DFT results

NbZrW2C4 (P2/m); r2SCAN; ΘD (elastic): 644.0 K
ZnInGeAs3 (Cm, #8), under biaxial strain of -1.5% in the (001) plane; r2SCAN; maximum distance from In to its first-shell neighbors: 2.656 Å; strain perpendicular to the (001) plane: 1.184 %
alpha-gadolinium metal; PBEsol; D(E) averaged from about 0.2 eV below to about 0.2 eV above EF: 1.776 states/eV per atom; mean Fermi speed: 2.153 10⁵ m/s; near-EF spin polarization: -32.56 %; max. atomic spin moment ms: 7.009 μB; vs observed: ordered moment 6.44 μB (single crystal, for Gd, local 4f moment by spin density integration, below saturation at unstated measurement temperature, excludes conduction electron polarization, polarized neutron diffraction)
Mg3Cd2HgSe6 (P3m1, #156); r2SCAN; volume per atom: 27.7 Å3/atom
Co3Si (Pm-3m, #221), magnetic ordering: ferromagnetic; PBEsol+SOC; D(E) averaged from about 0.4 eV below to about 0.4 eV above EF: 1.485 states/eV per atom; max. atomic spin moment ms: 0.355 μB; maximum magnitude of the site-projected orbital moment: 0.026 μB
M'-LuTaO4 (P2/c), +2% biaxial strain in the (100) plane; HSEsol; calculated electronic band gap: 5.70 eV
manganese tetraboride (Immm, #71), magnetic ordering: 120° spiral; HSE06; calculated electronic band gap: 0.00 eV
YLuZn2P2O2 (P2/m, #10); r2SCAN; unit cell dimension a: 6.669 Å; lattice parameter b: 3.851 Å; cell parameter along the c axis: 10.28 Å; density ρ: 6.294 g cm⁻³; average nearest-neighbor distance: 2.290 Å; cell angle beta (conventional cell): 102.4 degrees